Calculated properties

* InGaZnO₄ (amorphous, quench rate = 3 K/ps), O atom (bonded to 1 Ga and 3 Zn; 3.06 Å from the defect) at an O vacancy (charge 0; the missing O was bonded to 2 In and 1 Zn; nearest metals Zn at 1.6 Å, In at 1.9 Å, In at 1.9 Å, Ga at 3.3 Å and Zn at 3.6 Å): DFT (r2SCAN) (remark: not checked against measurements; a learned potential made the glass; with the core hole its sign may differ) initial-state O 1s binding-energy shift (relative to its element's mean in the defect-free film) 0.30 eV, initial-state O 1s binding-energy shift (relative to the same atom without the defect) 0.10 eV